Simulation summary

[rVV10] ordered In₀.₅Ga₀.₅S in P6₃mc: hole mass (harmonic mean over directions) = 0.217 m_e, shear modulus (Hill average) = 17.23 GPa, Young's modulus (Hill average) = 43.93 GPa, elastic constant C11 = 83.00 GPa, elastic constant C12 = 25.83 GPa
[PBE] GaAl₂N₃ in Cm: lattice constant a = 11.58 Å, lattice constant b = 3.158 Å, lattice constant c = 7.477 Å
[PBE+D3(BJ)] WSSe in P3̄m1, free-standing 2D crystal, 3-layer stack (remark: doubtful): ionization energy = 4.46 eV
[r2SCAN] CSi2 in Imm2, (100) surface, 9.7 Å film: ionization energy = 5.56 eV
[PET-OMat-S (machine-learned potential)] Ga2NP in P3m1: energy of formation = -0.21 eV/atom
[PBEsol] MnS in Fm3̄m, Cd at the Mn position (CdMn), 1/16 substitution (remark: not the ground state): substitution energy = 0.54 eV
[LDA] ordered Sn₀.₅Ge₀.₅Te in Pmn2₁: volume = 28.3 Å³/atom
[PBE] ScGaO₃(100) in C2/m, 12.7-Å-thick slab: ionization energy = 6.48 eV